DFT (r2SCAN) predicts that TaCoNiSi3 [R3m] (remark: doubtful: the gap is so narrow that the bands may be crossed or inverted) has a computed Eg of 0.0 eV.